Calculated properties

| Crystal | Symmetry | Case | Theory | Remark | Result |
|---|---|---|---|---|---|
| monoclinic HfO2 | - | defect pair of Zr incorporated on the Hf sublattice and a missing O atom, charge -2, on the O site with 4 Hf at 2.14 to 2.25 Å, atom: Zr with 6 O at 2.11 to 2.30 Å, part of the defect | PBEsol ΔSCF on r²SCAN geometries | such values missed their lab check, which had only other elements; the ground state's spin is unsure; less sure, as charge may have moved towards the hole | ΔEB(Zr 3d) relative to Zr_Hf (q = 0) -2.73 eV |
| o-Hf0.5Zr0.5O2(100) on a-SiO2 | - | Zr atom (bonded to 6 O at 1.99 to 2.79 Å and 1 Cl at 2.50 Å; bonded to the added Cl; 1.5 Å into the orthorhombic Hf0.5Zr0.5O2 from the interface) at an O vacancy with added Cl (charge +1; 0.1 Å into the amorphous SiO2 from the interface) in a stack | PBEsol ΔSCF on HSE06 geometries | atoms' shifts narrowly missed their lab check; one small model of the interface; the alloy is an ordered stand-in | EB(Zr 3d, with defect) − EB(Zr 3d, same atom without defect) 0.04 eV; Zr 3d chemical shift due to initial-state effects, relative to the same atom in the defect-free system 0.09 eV; final-state (screening) contribution to the Zr 3d binding energy shift relative to the same atom in the defect-free structure -0.05 eV |
| bilayer of a-ZrO2 on top of a-SiO2 | - | Zr atom (bonded to 7 O at 2.00 to 2.57 Å; 4.2 Å from the defect's centre; 2.9 Å into the amorphous ZrO2 from the interface) at interstitial H (charge -1; 3.1 Å into the amorphous ZrO2 from the interface) in a stack | r²SCAN ΔSCF on HSE06 geometries | atoms' shifts narrowly missed their lab check; one small model of the interface | Zr 3d core-level shift with respect to the mean binding energy in the interior of a-ZrO2 without the defect -0.32 eV |
| ZrHfO4 | Pc, no. 7 | defect pair of C incorporated on the O sublattice and Y incorporated on the Hf sublattice, polar orthorhombic phase, Hf and Zr in alternate (001) planes, charge +1, on the O site with 2 Zr at 2.04 to 2.16 Å and 1 Hf at 2.13 Å, atom: Zr with 6 O at 2.03 to 2.28 Å and 1 C at 2.12 Å, 2.1 Å from the defect | r²SCAN ΔSCF | such values missed their lab check, which had only other elements | change in zirconium 3d binding energy from its perfect-crystal value -0.99 eV; initial-state contribution to the Zr 3d core-level shift relative to the perfect crystal -0.78 eV; final-state contribution to the Zr 3d core-level shift relative to the perfect crystal -0.21 eV |